First-principles data

Within harmonic transition-state theory on r2SCAN+rVV10//rev-vdW-DF2, SiF4* scission to SiF3* + F* on Si-terminated Mo3Si (110) precovered by 14.8 F nm⁻² (1.35 nm² cell) (remark: the same calculation in rev-vdW-DF2 missed its lab check on clean surfaces' barriers; the layer has a lower arrangement that the search missed; the barrier may be too high, as the path starts above the reactants' lowest state; the surface itself rearranges; counts from the reactant's rearranged layer; the top may be too high, as its layer is in a higher form than the reactant's; may include a further rebuilding of the surface) is found to have a common logarithm of the reaction probability per surface collision from the gas phase at 300 °C, layer blocking not included of -23.2. Within HSE06, P on Si's site next to interstitial O in alpha-quartz SiO2 in P3221 (net spin 1 μB at charge 0 and 0 μB at charge -1, in a metastable form at charge 0) (remark: such barriers missed their lab check, and real ones can be far lower) is found to have a classical e⁻ capture barrier (CCD curve crossing, q_initial = 0) of 1.52 eV, a Marcus electron-capture barrier, q = 0 of 1.00 eV and an Eb (Marcus), hole capture, q = -1 of 0.07 eV.